DFT results

BiSbTe<sub>3</sub>, two-dimensional (2D) nanosheet by PBEsol+D3(BJ) -> EA 4.2 eV
InGaSeTe, sheet by r²SCAN+D3(BJ) (remark: doubtful) -> EA 3.9 eV
GaSe, sheet by PBE+D3(BJ) -> EA 3.8 eV
tungsten disulfide (WS<sub>2</sub>), two-dimensional (2D) nanosheet, 180°-twisted bilayer, S-on-W stacking by SCAN -> EA 4.0 eV
PtSeTe, two-dimensional (2D) nanosheet, 180°-twisted bilayer, Te-on-Se stacking by HSEsol (remark: doubtful) -> EA 5.3 eV
WO2, sheet, two layers, turned 180°, O over W by PBE0@PBE -> EA 4.2 eV
tin disulfide (SnS<sub>2</sub>), two-dimensional (2D) nanosheet, bilayer, parallel stacking, S over Sn by LDA -> EA 5.7 eV
tungsten ditelluride (WTe<sub>2</sub>), two-dimensional (2D) nanosheet, bilayer, 180° twist, Te above a hollow site by r²SCAN -> EA 3.6 eV